Calculated properties

Rh₃InGaS₂ [R3̄m, no. 166] by r2SCAN (remark: doubtful: the cell and its end members may not have kept one structure) → formation energy referenced to the R3̄m phases of Rh₃In₂S₂ and Rh₃Ga₂S₂ 3.850 meV/atom